DFT results

| formula | space group | functional | remark | calculated band gap [eV] |
|---|---|---|---|---|
| Ba<sub>4</sub>LuSbO<sub>8</sub> | Cmmm | DFT-HSE06 | - | 4.61 |
| silver zinc gallium selenide (AgZn<sub>2</sub>GaSe<sub>4</sub>) | Pm | DFT-HSE06 | - | 0.56 |
| rubidium silver gold phosphide (Rb<sub>4</sub>AgAuP<sub>2</sub>) | C2/m | DFT-HSE06 | - | 1.61 |
| neodymium hydroxide sulfate | P2<sub>1</sub>/c | GW (G0W0@r2SCAN) | 4f levels left out | 9.05 |
| Ba<sub>3</sub>ZnON<sub>2</sub> | P4/mmm | DFT-HSE06 | - | 1.29 |
| NaGd(SO<sub>4</sub>)<sub>2</sub> | P2<sub>1</sub>/m | DFT-HSE06 | - | 7.16 |
| C<sub>6</sub>H<sub>5</sub>AlO<sub>6</sub>P<sub>2</sub> | P2<sub>1</sub>/c | r2SCAN+rVV10 | - | 4.24 |
| Y7IrS5 | Cmc21 | DFT-HSE06 | - | 0.00 |
| nickel bismuth arsenide (NiBiAs) | P2<sub>1</sub>/c | DFT-HSE06 | - | 0.00 |
| Ba<sub>3</sub>Tb<sub>2</sub>O<sub>5</sub>Cl<sub>2</sub> | I4/mmm | GW (G0W0@r2SCAN) | 4f levels left out | 5.70 |
| SrEuCu<sub>2</sub>Se<sub>2</sub>F<sub>2</sub> | P4mm | DFT-r2SCAN | - | 0.38 |
| C<sub>22</sub>H<sub>20</sub>N<sub>2</sub>O<sub>8</sub> | P-1 | DFT-HSE06 | - | 4.12 |
| strontium selenide (SrSe<sub>3</sub>) | Pc | DFT-HSE06 | - | 1.27 |
| C<sub>32</sub>H<sub>28</sub>N<sub>10</sub>O<sub>4</sub>S<sub>2</sub> | P-1 | DFT-HSE06 | - | 2.84 |
| gadolinium protactinium oxide (GdPa<sub>2</sub>O<sub>6</sub>) | Immm | DFT-HSE06 | - | 0.00 |
| Ca3TaN3 | Cmcm | DFT-HSE06 | - | 1.19 |
| barium yttrium gallium oxide (Ba<sub>3</sub>YGa<sub>2</sub>O<sub>8</sub>) | C2/m | DFT-HSE06 | - | 2.63 |
| barium scandium fluoride (BaScF<sub>5</sub>) | C2/c | DFT-HSE06 | - | 8.39 |
| ordered Sr<sub>0.5</sub>Ca<sub>0.5</sub>HCl | P4mm | DFT-HSE06 | - | 5.00 |
| indium antimonate | P2<sub>1</sub>/c | DFT-HSE06 | - | 2.94 |
| RbTl4F5 | I4/m | DFT-HSE06 | - | 3.77 |
| cerium vanadium chloride (CeVCl<sub>6</sub>) | C2/m | DFT-HSE06 | - | 2.34 |
| rubidium potassium gold antimonide (RbKAuSb) | Ama2 | DFT-HSE06 | - | 1.59 |
| palladium ruthenium telluride (PdRuTe<sub>4</sub>) | P2<sub>1</sub>/c | DFT-HSE06 | - | 0.00 |
| intermetallic DyV<sub>6</sub>Sn<sub>6</sub> | P6/mmm | DFT-r2SCAN | 4f levels left out | 0.00 |
| RbNiPO<sub>4</sub> | R-3 | DFT-HSE06 | - | 5.39 |
| yttrium tin selenide (Y<sub>2</sub>SnSe<sub>4</sub>) | Fd-3m | DFT-HSE06 | - | 1.74 |
| lead bismuth telluride (PbBi<sub>6</sub>Te<sub>10</sub>) | R-3m | DFT-HSE06 | - | 0.84 |
| RbTmP<sub>4</sub>O<sub>12</sub> | P2<sub>1</sub>/c | DFT-HSE06 | 4f levels left out | 7.58 |
| C<sub>5</sub>H<sub>18</sub>N<sub>2</sub>O<sub>21</sub>Se<sub>6</sub>V<sub>3</sub> | P1 | DFT-HSE06 | - | 3.88 |
| Ni14GaSb | P4/mmm | DFT-HSE06 | - | 0.00 |
| lithium cerium uranium selenide (Li<sub>3</sub>CeU<sub>2</sub>Se<sub>6</sub>) | C2/m | DFT-HSE06 | - | 0.80 |